When tricarbonyl(trimethylenemethane)ruthenium adsorbed on a full inhibitor layer of butylphosphonic acid (bound by BuPO3H2 → PC4H10O3* + ½ H2; 4.8 per nm²), less one molecule per cell, on bare Pt(111) slab (10 Pa gas pressure, 1.67 nm² cell) is calculated with transition-state theory on rev-vdW-DF2//r²SCAN+rVV10 (remark: not checked against measurements; the reference layer relaxed to a lower form; with estimated vibrations), the log10 of the equilibrium fractional coverage of the molecular (non-dissociated) precursor state at 250 °C, ignoring its reactions is -8.4.
We ran transition-state theory on HSE06-D3(BJ)//r²SCAN+rVV10 on H2 adsorbed on AlN(0001), with NH2 on three in four of the top Al atoms and NH3 on the rest, carrying the product of Ru(PhEt)(Et-chd) → Ru(PhEt)* + Et-chd (1.00 nm² cell) (remark: not checked against measurements; includes a rearrangement of the surface; the polar slab has an unscreened field; the precursor's own reaction is doubtful) and found that its 250 °C rate constant for desorption as the intact molecule, as log10(k/s⁻¹) is 13.0, its 350 °C rate constant for desorption as the intact molecule, as log10(k/s⁻¹) is 12.9 and its 450 °C rate constant for desorption as the intact molecule, as log10(k/s⁻¹) is 12.8.
When the reaction C4H9S* + H2 → BuSH + H* at a full inhibitor layer of butanethiol (bound by BuSH → C4H9S* + H*; 5.1 per nm²) on bare C54-phase TiSi2(001) (A = 1.57 nm² per cell) is calculated with optB88-vdW//r²SCAN+rVV10 (remark: r2SCAN+rVV10 missed its lab check on layers' densities and losses; the slab has a lower form), the energy of the adsorbed products relative to the separated reactants is 0.42 eV, the ΔE_rxn (separated reactants → separated products) is 2.05 eV and the desorption energy of the gaseous by-product is 1.64 eV.
We ran optB88-vdW//r²SCAN+rVV10 on the reaction Ru(dmbd)(CO)2* + H2 → RuH(dmbd)(CO)2* + H* (with that H on an atom that held the fragment) on amorphous MoO3 with 4.1 OH per nm² (a model of molybdenum's native oxide), carrying the product of Ru(dmbd)(CO)3 → Ru(dmbd)(CO)2* + CO (A = 1.46 nm² per cell) (remark: not checked against measurements; from a constrained structure, not a true saddle; its electronic state is in doubt; one patch of a glass that a learned potential made; the adsorbed and transition states count from slightly different forms of the surface; the precursor's own reaction is doubtful; the reference surface relaxed to a lower form) and found that its activation barrier relative to the adsorbed state is 0.63 eV.
When the reaction CoCp(CO)2 → Co(CO)2* + C5H5* (CoCp(CO)2 = dicarbonyl(cyclopentadienyl)cobalt) on amorphous HfO2 with 6.7×10¹⁴ OH/cm² (A = 1.19 nm² per cell) is calculated with ωB97M-V//r²SCAN+rVV10 (remark: not checked against measurements; one patch of a glass that a learned potential made), the energy of the adsorbed products relative to the separated reactants is 0.42 eV.
When the reaction SiH3(NSi2H6) → SiH2(NSi2H6)* + H* at a full inhibitor layer of butanethiol (bound by BuSH → C4H9S* + ½ H2; 5.6 per nm²), less one molecule per cell, on pristine TiN(100) (10 Pa gas pressure, 1.78 nm² cell) is calculated with transition-state theory on r²SCAN+rVV10 (remark: not checked against measurements; its electronic state is in doubt; the reference layer relaxed to a lower form; with estimated vibrations), the Arrhenius E_a of the reaction from the adsorbed state at 250 °C is 1.41 eV, the log10(A / s⁻¹) for the reaction from the adsorbed state at 250 °C is 8.5 and the log10(k/s⁻¹) from the adsorbed state at 250 °C is -5.1.
We ran r²SCAN+rVV10 on the reaction N-H* + HfCl4 → N-HfCl3* + HCl at a full inhibitor layer of octylphosphonic acid (bound by OctPO3H2 + NH2* → PC8H18O3* + NH3; 4.3 per nm²), less one molecule per cell, on amorphous Si3N4 with 4.3×10¹⁴ cm⁻² NH2 and 4.3×10¹⁴ cm⁻² NH (A = 1.16 nm² per cell) (remark: one patch of a glass that a learned potential made; the reference layer relaxed to a lower form; the slab has a lower form) and found that its reacting Hf···N separation at the transition state is 2.20 Å, its shorter of the two reacting N-H distances at the TS is 1.41 Å, its longer of the two N-H distances involved in the reaction at the transition state is 5.59 Å, its reacting Hf···Cl separation at the transition state is 3.76 Å and its reacting H···Cl separation at the transition state is 1.48 Å.
When the reaction Si-H* + HfCp(NMe2)3 → Si-Hf(C5H5)(NMe2)2* + HNMe2 (HfCp(NMe2)3 = (cyclopentadienyl)tris(dimethylamido)hafnium) on H-terminated Si0.5Ge0.5(100)-(2×1) (one H per dimer atom) (10 Pa gas pressure, 1.22 nm² cell) is calculated with transition-state theory on HSE06-D3(BJ)//r²SCAN+rVV10 (remark: r2SCAN+rVV10 missed its lab check on sticking probabilities; one random arrangement of the alloy; with estimated vibrations), the log10 of the net turnover frequency in s⁻¹ at 150 °C, neglecting competing reactions is 0.1, the log10 of the net turnover frequency in s⁻¹ at 250 °C, neglecting competing reactions is -0.4, the log10 of the net turnover frequency in s⁻¹ at 350 °C, neglecting competing reactions is -0.7 and the log10 of the net turnover frequency in s⁻¹ at 450 °C, neglecting competing reactions is -0.9.
We ran rev-vdW-DF2//r²SCAN+rVV10 on bis(ethylcyclopentadienyl)ruthenium adsorbed on a full inhibitor layer of butyl(dimethylamino)dimethylsilane (bound by SiMe2(nBu)(NMe2) → SiC8H20N* + ½ H2; 1.9 per nm²), less one molecule per cell, on bare Ru(0001) slab (A = 1.57 nm² per cell) (remark: not checked against measurements; the inhibitors move aside, over an unknown barrier) and found that its molecular adsorption energy (negative if bound) is -0.64 eV.
We ran ωB97M-V//r²SCAN+rVV10 on the reaction Si-H* + Hf(NEtMe)4 → Si-NEtMe* + HfH(NEtMe)3 (Hf(NEtMe)4 = tetrakis(ethylmethylamido)hafnium) on α-cristobalite SiO2(101) with 4.9 Si-H per nm² (1.63 nm² cell) (remark: r2SCAN+rVV10 missed its lab check on barriers; an unconfirmed saddle) and found that its activation barrier relative to the adsorbed state is 0.41 eV and its transition-state energy relative to the separated reactants is -0.38 eV.
We ran rev-vdW-DF2//r²SCAN+rVV10 on the reaction MoF6 → MoF4* + F* + F* at a full inhibitor layer of butylphosphonic acid (bound by BuPO3H2 → PC4H10O3* + ½ H2; 5.9 per nm²) on bare Mo(110) slab (A = 1.54 nm² per cell) (remark: not checked against measurements; includes a rearrangement of the surface; the inhibitors move aside, over an unknown barrier) and found that its energy of the adsorbed products relative to the separated reactants is 2.09 eV.
We ran r²SCAN+rVV10 on the reaction MoCl5 → MoCl5* (between the inhibitors) at a full inhibitor layer of 1-octanethiol (bound by OctSH → C8H17S* + ½ H2; 6.1 per nm²), less one molecule per cell, on bare W(110) (1.48 nm² cell) (remark: not checked against measurements; the inhibitors move aside, over an unknown barrier) and found that its energy of the adsorbed products relative to the separated reactants is -4.24 eV.